Simulation summary

KRhSe₂ (#160) ((0001) in-plane biaxial strain of +3%) was studied in HSE12, where its cell volume per atom equals 23.6 Å^3/atom.